Sc4As3Se (space group Cmmm) by MS1 -> DOS near E_F (about ±0.4 eV) 0.249 states/eV per atom
Mn5Si3-type Zr5Si3 (space group P63/mcm) by rSCAN -> DOS near E_F (about ±0.4 eV) 0.481 states/eV per atom